ωB97X-D3(BJ) predicts that the gas-phase abstraction ScCp2Cl + SiCl3 → ScCp2 + SiCl4 has a distance between the Sc and Cl atoms of the reacting bond in the first reactant of 2.37 Å, a Mayer bond index for the Sc-Cl bond that reacts in the first reactant of 1.00 and a Hirshfeld atomic charge on scandium in reactant 1 of 0.44 e.